Calculated properties

| Crystal | Symmetry | Case | Functional | Remark | Maximum zone-center phonon frequency (no LO-TO splitting) [cm-1] | expt. |
|---|---|---|---|---|---|---|
| MoPt2 | Immm | -1% uniaxial strain along [010] | MEAM (force field) | without LO-TO splitting | 212 | - |
| zirconium trisulfide | P21/m | - | r²SCAN+D3(BJ) | without LO-TO splitting | 540 | highest zone-centre phonon = 530 cm⁻¹ (298 K, Ag mode, Raman) |
| indium arsenide (In2As) | P63/mmc | - | DFT (PBEsol) | without LO-TO splitting | 130 | - |
| Ag2Co5 | I4/mmm | - | r2SCAN meta-GGA | doubtful: it relaxed to a cell whose proportions differ from the given one's by over 8%; without LO-TO splitting | 249 | - |
| strontium indium oxide (Sr3InO) | Pm-3m | - | DFT (PBEsol) | without LO-TO splitting | 220 | - |
| magnesium platinum germanide (Mg3Pt3Ge) | R-3m | - | PET-MAD-S 1.6 (machine-learned potential) | without LO-TO splitting | 347 | - |
| Ba3TiS4O | R3m | - | MACE-MPA-0 (machine-learned potential) | without LO-TO splitting | 756 | - |
| cesium beryllium phosphide (CsBe4P3) | P4/mmm | - | PET-OMat-S (machine-learned potential) | without LO-TO splitting | 581 | - |
| lithium silver zirconium selenide (LiAg3ZrSe4) | P-43m | - | LDA+U | without LO-TO splitting | 268 | - |
| V-Mo compound V5Mo2 | I4/mmm | 10 GPa | r2SCAN meta-GGA | without LO-TO splitting | 313 | - |
| ordered AgZn0.5Cd0.5 | I-4m2 | - | DFT (PBEsol) | without LO-TO splitting | 161 | - |
| Ti-Co-Al compound Ti2CoAl3 | R-3m | - | r2SCAN meta-GGA | without LO-TO splitting | 550 | - |